First-principles data

| Crystal | Symmetry | System | Functional | Remark | Result |
|---|---|---|---|---|---|
| Hf3Pd2NiGaAl2 (010) | Amm2 | 6.1 Å slab | r2SCAN | - | mean nearest-neighbour distance 2.589 Å; distance between the top and bottom atomic planes of the slab 4.453 Å; minimum nearest-neighbour distance 2.469 Å |
| Au2Cu3In | P-62m | (10-10) surface, 4.2 Å film | r2SCAN | - | mean nearest-neighbour distance 2.552 Å; distance between the top and bottom atomic planes of the slab 2.945 Å; minimum nearest-neighbour distance 2.408 Å |
| Au2SnBi | Pmmn | (100) surface, 8.8 Å film | r2SCAN | - | mean nearest-neighbour distance 2.815 Å; distance between the top and bottom atomic planes of the slab 6.600 Å; minimum nearest-neighbour distance 2.759 Å |
| Pd3Ni2 (110) | C2/c | 8.2 Å slab | r2SCAN | - | mean nearest-neighbour distance 2.497 Å; distance between the top and bottom atomic planes of the slab 7.198 Å; minimum nearest-neighbour distance 2.347 Å |
| Pd5Au4Ag2 | P-1 | (010) surface, 4.8 Å film | r2SCAN | - | mean nearest-neighbour distance 2.713 Å; distance between the top and bottom atomic planes of the slab 4.025 Å; minimum nearest-neighbour distance 2.635 Å |
| AuAgIn | - | (001) film, about 9 Å thick, with Sn for the outermost Au | PBEsol | - | mean nearest-neighbour distance 2.947 Å; separation of the outermost nuclei along the surface normal 7.921 Å; substituent–host NN distance in the slab 3.106 Å |
| Li2HgSiSe4 | I-42m | (100) surface, 5.7 Å film | HSE06 | - | mean nearest-neighbour distance 2.327 Å; distance between the top and bottom atomic planes of the slab 5.667 Å; minimum nearest-neighbour distance 2.177 Å |
| Cr3Fe3GeAs2 (10-10) | P-62m | 5.1 Å slab | PBEsol | doubtful | mean nearest-neighbour distance 2.348 Å; distance between the top and bottom atomic planes of the slab 3.892 Å; minimum nearest-neighbour distance 2.282 Å |
| TaRhAl2 | P4/mmm | (110) surface, 8.3 Å film | r2SCAN | - | mean nearest-neighbour distance 2.587 Å; distance between the top and bottom atomic planes of the slab 6.290 Å; minimum nearest-neighbour distance 2.524 Å |
| Sr2MgZn (110) | Fm-3m | 8.4 Å slab | r2SCAN | - | mean nearest-neighbour distance 3.385 Å; distance between the top and bottom atomic planes of the slab 5.962 Å; minimum nearest-neighbour distance 3.193 Å |
| CdZnS2 | P-4m2 | (100) surface, 9.8 Å film | HSE06 | - | mean nearest-neighbour distance 2.390 Å; distance between the top and bottom atomic planes of the slab 8.453 Å; minimum nearest-neighbour distance 2.287 Å |
| CdHg2SSe2 | Cmc21 | (100) surface, 12.8 Å film | HSE06 | - | mean nearest-neighbour distance 2.578 Å; distance between the top and bottom atomic planes of the slab 11.01 Å; minimum nearest-neighbour distance 2.556 Å |
| ZrTiN (100) | Pmn21 | 7.9 Å slab | r2SCAN | - | mean nearest-neighbour distance 2.061 Å; distance between the top and bottom atomic planes of the slab 6.339 Å; minimum nearest-neighbour distance 1.939 Å |
| Ta5Mn4Rh (101) | P4/mmm | 11.8 Å slab | r2SCAN | - | mean nearest-neighbour distance 2.619 Å; distance between the top and bottom atomic planes of the slab 11.82 Å; minimum nearest-neighbour distance 2.495 Å |
| La6P5S (010) | C2/m | 18.9 Å slab | r2SCAN | - | mean nearest-neighbour distance 2.941 Å; distance between the top and bottom atomic planes of the slab 16.91 Å; minimum nearest-neighbour distance 2.848 Å |
| Ca3Ga4Si2 | - | film with its surfaces parallel to the (110) planes, ~8 Å thick, indexed on the ordered crystal's axes, outermost Ca replaced by Sr | PBEsol | - | mean nearest-neighbour distance 2.623 Å; separation of the outermost nuclei along the surface normal 6.928 Å; substituent–host NN distance in the slab 3.084 Å |
| BaAgSn (100) | P4/nmm | 12.2 Å slab | r2SCAN | - | mean nearest-neighbour distance 3.008 Å; distance between the top and bottom atomic planes of the slab 10.04 Å; minimum nearest-neighbour distance 2.740 Å |
| Fe5Pt4Pd | P4/mmm | (110) surface, 7.6 Å film | PBEsol | - | mean nearest-neighbour distance 2.597 Å; distance between the top and bottom atomic planes of the slab 5.721 Å; minimum nearest-neighbour distance 2.552 Å |
| Zr2TiRh3 (001) | Immm | 7.3 Å slab | r2SCAN | - | mean nearest-neighbour distance 2.638 Å; distance between the top and bottom atomic planes of the slab 4.863 Å; minimum nearest-neighbour distance 2.565 Å |
| orthogersdorffite (nickel arsenide sulfide) | - | (100) slab, 5.6 Å slab | r2SCAN | - | mean nearest-neighbour distance 2.276 Å; distance between the top and bottom atomic planes of the slab 4.081 Å; minimum nearest-neighbour distance 2.257 Å |
| tetrataenite (FeNi) | - | (110) slab, 3.5 Å slab | PBEsol | - | mean nearest-neighbour distance 2.392 Å; distance between the top and bottom atomic planes of the slab 1.688 Å; minimum nearest-neighbour distance 2.369 Å |
| SrInP | - | film with its surfaces parallel to the (100) planes, ~7 Å thick, indexed on the ordered crystal's axes, outermost Sr replaced by Ba | PBEsol | - | mean nearest-neighbour distance 2.641 Å; separation of the outermost nuclei along the surface normal 5.848 Å; substituent–host NN distance in the slab 2.883 Å |
| Ti2Co3Al (100) | Cmmm | 4.1 Å slab | r2SCAN | doubtful | mean nearest-neighbour distance 2.431 Å; distance between the top and bottom atomic planes of the slab 2.135 Å; minimum nearest-neighbour distance 2.422 Å |
| In2AlSb3 | Imm2 | (010) surface, 13.5 Å film | HSE06 | - | mean nearest-neighbour distance 2.729 Å; distance between the top and bottom atomic planes of the slab 11.73 Å; minimum nearest-neighbour distance 2.676 Å |